Calculated properties

formula; case; functional; remark; result
amorphous HfO2 with 6.7 OH/nm²; "reaction Hf(NMe2)4 → HfC8H24N4(H)* (in which the surface's O-H bond parts, with what it took from the surface in brackets; Hf(NMe2)4 = tetrakis(dimethylamido)hafnium) at a full inhibitor layer of pinacolborane (bound by HBpin + H* → BC6H12O2* + H2; 3.3 per nm²), 1.19 nm² slab cell, gas phase at 10 Pa"; transition-state theory on optB88-vdW//r2SCAN+rVV10; "not checked against measurements; a higher saddle may lie on the way; one patch of a glass that a learned potential made; the product can fall back, so it assumes a further step that takes 1 s; with estimated vibrations"; "log10 of the net turnover frequency in s⁻¹ at 150 °C, neglecting competing reactions -35.4; log10 of the net turnover frequency in s⁻¹ at 250 °C, neglecting competing reactions -32.6; log10 of the net turnover frequency in s⁻¹ at 350 °C, neglecting competing reactions -30.7"
bare Ru(0001) slab; "reaction Ru(tmm)(CO)3 → C7H5O3Ru* + H* (by C-H scission; Ru(tmm)(CO)3 = tricarbonyl(trimethylenemethane)ruthenium) at a full inhibitor layer of 1-hexene (bound by BuCHCH2 → C6H11* + ½ H2; 4.4 per nm²), 1.57 nm² slab cell, gas phase at 10 Pa"; transition-state theory on rev-vdW-DF2//r2SCAN+rVV10; "not checked against measurements; an unconfirmed saddle; the inhibitors move aside, over an unknown barrier; with estimated vibrations"; log10 of the rate constant from the adsorbed state in s⁻¹ at 250 °C -8.2
hydroxylated α-cristobalite SiO2(101) (4.9 single silanols/nm²); Mo(CO)6 adsorbed, 1.63 nm² slab cell, gas phase at 10 Pa; transition-state theory on optB88-vdW//r2SCAN+rVV10; not checked against measurements; lg θeq for molecular adsorption at 250 °C, with no reactions considered -7.2
amorphous Ta2O5 with 4.7 OH/nm²; bis(cyclopentadienyl)dihydridomolybdenum adsorbed, in-plane cell area 1.27 nm²; r2SCAN+rVV10; "one patch of a glass that a learned potential made; the slab has a lower form"; "Δμ per cell on adsorption (positive for positive end outward) 0.29 e Å; adsorption-energy ZPE correction 0.04 eV; harmonic adsorption entropy at 250 °C and 1 bar -186 J/(mol K)"
hydroxylated h-La2O3(0001) with 10.0 OH nm⁻²; RuO4 adsorbed, in-plane cell area 1.20 nm²; r2SCAN+rVV10; "not checked against measurements; an electron probably moves on adsorption; its electronic state is in doubt; the slab has a lower form; the surface has many forms, and lower ones may exist"; ΔE_ads for the molecularly adsorbed state (negative = stable) -1.07 eV
bare Mo(110) slab; "reaction Ru(tmm)(CO)3 → C7H5O3Ru* + H* (by C-H scission; Ru(tmm)(CO)3 = tricarbonyl(trimethylenemethane)ruthenium) at a full inhibitor layer of ethanol (bound by EtOH → C2H5O* + ½ H2; 5.9 per nm²), less one molecule per cell,, 1.54 nm² slab cell, gas phase at 10 Pa"; transition-state theory on r2SCAN+rVV10; "not checked against measurements; a lower path may exist; from a constrained structure, not a true saddle; the inhibitors move aside, over an unknown barrier; the reference layer relaxed to a lower form; the top may be a constrained point on the way into the layer; with estimated vibrations"; "log10 of the attempt frequency for reaction from the adsorbed state in s⁻¹ at 250 °C 14.5; log10 of the rate constant from the adsorbed state in s⁻¹ at 250 °C 4.2"
Si(100)-(2×1), with one H on each dimer atom, carrying the product of Ru(PhEt)(Et-chd) → Ru(PhEt)* + Et-chd; reaction RuH(PhEt)* + H2 → RuH2(PhEt·H)*, 1.18 nm² cell; ωB97M-V//r2SCAN+rVV10; "not checked against measurements; the path runs on past a lower product; the precursor's own reaction is doubtful"; ΔE_rxn (separated reactants → adsorbed products) 1.13 eV
model native oxide of W: a-WO3, 4.1 OH nm⁻²; "reaction MoCl5 → MoCl4* + Cl* at a full inhibitor layer of 3-hexyne (bound by hexyne + H* → C6H11*; 2.7 per nm²), less one molecule per cell,, 1.46 nm² slab cell, gas phase at 10 Pa"; transition-state theory on optB88-vdW//r2SCAN+rVV10; "not checked against measurements; one patch of a glass that a learned potential made; the product can fall back, so it assumes a further step that takes 1 s; with estimated vibrations"; "log10 of the net turnover frequency in s⁻¹ at 250 °C, neglecting competing reactions -2.8; log10 of the net turnover frequency in s⁻¹ at 400 °C, neglecting competing reactions -5.2; log10 of the net turnover frequency in s⁻¹ at 550 °C, neglecting competing reactions -6.7"
pristine (100) surface of TiN; "reaction [C6H6N]* + AlHMe2 → Me* + [C6H6N]AlHMe* (AlHMe2 = hydridodimethylaluminium) at a full inhibitor layer of aniline (bound by aniline → C6H6N* + ½ H2; 4.5 per nm²), less one molecule per cell,, in-plane cell area 1.78 nm²"; rev-vdW-DF2//r2SCAN+rVV10; not checked against measurements; overall reaction energy, separated reactants to separated products 1.22 eV
β-Si3N4(0001) with 6.0 OH and 6.0 NH per nm², carrying the product of O-H* + Mo(NtBu)2(NMe2)2 → O-Mo(NtBu)2(NMe2)* + HNMe2; reaction Mo(NtBu)2(NMe2)* + H2 → MoH(NtBu)2* + HNMe2, 1.50 nm² cell, gas at 10 Pa; transition-state theory on HSE06-D3(BJ)//r2SCAN+rVV10; "not checked against measurements; the precursor's own reaction is doubtful; the reference surface relaxed to a lower form; the slab has a lower form"; "log10 of the back-reaction rate constant in s⁻¹ at 250 °C 0.1; −kB d ln k_des/d(1/T) of the gaseous product at 250 °C 0.85 eV; lg(k_des/s⁻¹) for gaseous product desorption, T = 250 °C 9.4; log10 of the probability of reaction per gas-surface collision at 250 °C -16.2"
amorphous Al2O3 with 7.2 OH/nm²; "reaction [C6H6N]* + GaCl3 → Cl* + [C6H6N]GaCl2 at a full inhibitor layer of aniline (bound by aniline + OH* → C6H6N* + H2O; 4.5 per nm²), less one molecule per cell,, 1.11 nm² slab cell, gas phase at 10 Pa"; transition-state theory on r2SCAN+rVV10; "not checked against measurements; from a constrained structure, not a true saddle; one patch of a glass that a learned potential made; the slab has a lower form; with estimated vibrations"; "log10 of the attempt frequency for reaction from the adsorbed state in s⁻¹ at 250 °C 13.1; log10 of the rate constant from the adsorbed state in s⁻¹ at 250 °C 3.9"
bare Cu(111) slab; reaction Ru(PhEt)(Et-chd) → RuC8H12* + C8H10* (Ru(PhEt)(Et-chd) = (1-ethyl-1,4-cyclohexadiene)(ethylbenzene)ruthenium), 1.48 nm² slab cell, gas phase at 10 Pa; transition-state theory on r2SCAN+rVV10; "this method missed its lab check on sticking probabilities; an approximate top, which may be no true saddle; with estimated vibrations"; "log10 of the attempt frequency for reaction from the adsorbed state in s⁻¹ at 250 °C 12.7; log10 of the rate constant from the adsorbed state in s⁻¹ at 250 °C 4.7"
clean distorted cubic-phase TaN(100); "reaction C4H12NSi* → CH3* + C3H9NSi* at a full inhibitor layer of bis(dimethylamino)dimethylsilane (bound by SiMe2(NMe2)2 → SiC4H12N* + C2H6N*; 1.3 per nm²), in-plane cell area 1.54 nm²"; transition-state theory on optB88-vdW//r2SCAN+rVV10; "r2SCAN+rVV10 missed its lab check on layers' densities and losses; a structure isn't fully relaxed; its electronic state is in doubt; the ideal slab's distortion is peculiar to this cell; the products may lie far above their lowest places; with estimated vibrations"; log10 of the back-reaction rate constant in s⁻¹ at 250 °C 2.8
model ruthenium native oxide, disordered RuO2 on Ru(0001), OH density 3.8 per nm²; "reaction C4H12NOSi* + H* → C4H13NOSi at a full inhibitor layer of bis(dimethylamino)dimethylsilane (bound by SiMe2(NMe2)2 + H* → SiC4H12N* + C2H7N; 1.9 per nm²), in-plane cell area 1.57 nm²"; transition-state theory on r2SCAN+rVV10; "this method missed its lab check on layers' densities and losses; one patch of a glass that a learned potential made"; "Arrhenius activation energy for the forward reaction (250 °C) 0.26 eV; log10(A/s⁻¹) for the forward reaction at 250 °C 11.5; log10 of the forward rate constant in s⁻¹ at 250 °C 9.0; log10 of the back-reaction rate constant in s⁻¹ at 250 °C 12.6; −kB d ln k_des/d(1/T) of the gaseous product at 250 °C 1.90 eV; log10(ν_des / s⁻¹) of the gaseous product at 250 °C 21.4"
bare W(110) slab; "HfCl4 adsorbed on a full inhibitor layer of (tert-butyl)(dimethylamino)dimethylsilane (bound by SiMe2(tBu)(NMe2) → SiC8H20N* + ½ H2; 2.0 per nm²), 1.48 nm² slab cell, gas phase at 10 Pa"; transition-state theory on rev-vdW-DF2//r2SCAN+rVV10; "not checked against measurements; it binds more strongly between the inhibitors; rates may be too high at low temperature; with estimated vibrations"; lg θeq for molecular adsorption at 250 °C, with no reactions considered -9.2
wurtzite-structure (B4) CoO(0001) with 5.7 bridging OH per nm², standing in for the native oxide of cobalt; "reaction HfCl4 → HfCl3* + Cl* at a full inhibitor layer of 3-hexyne (bound by hexyne + H* → C6H11*; 2.8 per nm²), less one molecule per cell,, 1.40 nm² slab cell, gas phase at 10 Pa"; transition-state theory on HSE06-D3(BJ)//r2SCAN+rVV10; "not checked against measurements; with estimated vibrations"; log10 of the rate constant from the adsorbed state in s⁻¹ at 250 °C 8.5
bare tetragonal W2N(001), of the β-Mo2N type; inhibitor layer of (dimethylamino)trimethylsilane (bound by SiMe3(NMe2) → SiC5H14N* + ½ H2), 1.46 nm² cell; optB88-vdW//r2SCAN+rVV10; "r2SCAN+rVV10 missed its lab check on layers' densities and losses; its electronic state is in doubt; the slab has a lower form"; reaction energy per molecule for raising the grafting density from 0 to 0.7 nm⁻² -1.80 eV
AlN(0001) surface (3/4 ML NH2 + 1/4 ML NH3 atop Al) bearing N-MoOF3* formed from N-H* and MoOF4 with release of HF; H2 adsorbed, in-plane cell area 1.00 nm²; ωB97M-V//r2SCAN+rVV10; "not checked against measurements; the polar slab has an unscreened field; the precursor's own reaction is doubtful; the reference surface relaxed to a lower form"; ΔE_ads for the molecularly adsorbed state (negative = stable) -0.09 eV
hydroxylated monoclinic ZrO2(-111), with 4.5 bridging OH per nm², carrying the product of O-H* + Mo(NtBu)2(NMe2)2 → O-Mo(NtBu)2(NMe2)* + HNMe2; H2 adsorbed, 1.33 nm² slab cell, gas phase at 10 Pa; transition-state theory on rev-vdW-DF2//r2SCAN+rVV10; not checked against measurements; lg θeq for molecular adsorption at 250 °C, with no reactions considered -7.8
bare C54-phase TiSi2(001); "reaction [C2H5O]* + MoCl5 → Cl* + [C2H5O]MoCl4* at a full inhibitor layer of ethanol (bound by EtOH → C2H5O* + H*; 5.1 per nm²), less one molecule per cell,, 1.57 nm² slab cell, gas phase at 10 Pa"; transition-state theory on optB88-vdW//r2SCAN+rVV10; "not checked against measurements; from a constrained structure, not a true saddle; the product can fall back, so it assumes a further step that takes 1 s; the slab has a lower form; with estimated vibrations"; "log10 of the net turnover frequency in s⁻¹ at 250 °C, neglecting competing reactions -6.5; log10 of the net turnover frequency in s⁻¹ at 400 °C, neglecting competing reactions -4.7; log10 of the net turnover frequency in s⁻¹ at 550 °C, neglecting competing reactions -4.6"